Simulation summary

Compound, Theory, Remark, Interatomic distance of the former Cl–H bond in the product [Å], Mayer's bond order for the ruptured chlorine-hydrogen bond in the reaction product, d(Cu–Cl) of the new bond in the product [Å], "Cu-Cl Mayer BO (bond formed, product)", d(Cu–H) of the new bond in the product [Å], "Cu-H Mayer BO (bond formed, product)"
the gas-phase oxidative addition CuCp + HCl → CuHCpCl, ωB97X-D3(BJ), "a species has a lower, rearranged form; the path may end in a higher isomer of the product; a species is a high-lying triplet, not what would really form", 3.52, 0.04, 2.14, 0.89, 1.52, 0.80